{"compound": "disordered RuO2 layer on Ru(0001), with 3.8 OH per nm² (a model of ruthenium's native oxide) versus amorphous SiO2 with 4.1 OH per nm²", "system": "initial uptake of WF6 with no inhibitor, p_precursor = 10 Pa", "method": "transition-state theory on optB88-vdW//r²SCAN+rVV10 (no better than guessing on published processes)", "remark": "r2SCAN+rVV10 missed its lab check on sticking probabilities; first steps on ideal surfaces, not a film's selectivity; one patch of a glass that a learned potential made; the limits are for a further step that takes 1 s or no time; the slab has a lower form; this approach missed its lab check on selectivity; uptake on oxidised Ru may be too low", "lower limit of log10 of the uptake rate on oxidised Ru over that on SiO2 (250 °C)": 3.6, "lower limit of log10 of the uptake rate on oxidised Ru over that on SiO2 (400 °C)": 2.6, "lower limit of log10 of the uptake rate on oxidised Ru over that on SiO2 (550 °C)": 2.3, "upper limit of log10 of the uptake rate on oxidised Ru over that on SiO2 (250 °C)": 5.8, "upper limit of log10 of the uptake rate on oxidised Ru over that on SiO2 (400 °C)": 4.8, "upper limit of log10 of the uptake rate on oxidised Ru over that on SiO2 (550 °C)": 4.1}